We ran DFT (LDA) on TlGaF4 in I-4m2 and found that its density is 6.146 g/cm3, its mean NN distance is 1.942 Å, its a is 7.401 Å, its unit cell dimension c is 3.453 Å and its mean Tl-site bond distance (CN = 8) is 2.768 Å.